Computed values

According to r2SCAN, ZnO:Ce (P63mc, [Ce] = 1.2×10²¹ cm⁻³, 2.78% of Zn sites) (periodic array of neutral dopants, at the undoped r2SCAN lattice, site symmetry m) (remark: the same calculation in HSE06 missed its lab check; another form is close in energy, and other methods may prefer it) has a change from spin-orbit coupling in the optical effective mass (undoped host with as many electrons in rigid bands) of 0.0 %. At the r2SCAN level, F-43m GaP with [Se_P] = 1.5×10²¹ cm⁻³ (6.25% of P sites) (host at its undoped r2SCAN lattice constants, with an ordered array of neutral impurities) (remark: the same calculation in HSE06 missed its lab check) shows a change from spin-orbit coupling in the optical effective mass (undoped host with as many electrons in rigid bands) of 0.0 %. At the r2SCAN level, In-site-doped InSb (F-43m) with 9.0×10²⁰ Mg atoms per cm³ (6.25% of that sublattice) (periodically repeated neutral impurities, r2SCAN+rVV10 lattice of the pure host) (remark: the same calculation in HSE06 missed its lab check) shows a change from spin-orbit coupling in the optical effective mass (undoped host with as many holes in rigid bands) of 28 %. At the r2SCAN level, 3C-SiC (space group F-43m) doped with 1.5×10²¹ cm⁻³ S occupying 3.12% of the C sites (host at its undoped r2SCAN lattice constants, with an ordered array of neutral impurities) (remark: the same calculation in HSE06 missed its lab check) shows a change from spin-orbit coupling in the optical effective mass (undoped host with as many electrons in rigid bands) of 0.0 %. According to r2SCAN on r2SCAN+rVV10 geometries, γ-InSe in space group R3m with As on 3.12% of its Se sites, N(As) = 5.3×10²⁰ cm⁻³ (bulk layered crystal, periodic array of neutral dopants, site beside 3 In (in its layer's lower half, along z), at the undoped r2SCAN+rVV10 lattice, site symmetry 3m) (remark: the same calculation in HSE06 missed its lab check; another form is close in energy, and other methods may prefer it) has a change from spin-orbit coupling in the optical effective mass (undoped host with as many holes in rigid bands) of 1 %. According to r2SCAN, Te-site-doped ZnTe (F-43m) with 2.8×10²⁰ Sb atoms per cm³ (1.56% of that sublattice) (periodically repeated neutral impurities, r2SCAN+rVV10 lattice of the pure host) (remark: the same calculation in HSE06 missed its lab check) has a change from spin-orbit coupling in the optical effective mass (undoped host with as many holes in rigid bands) of 6 %.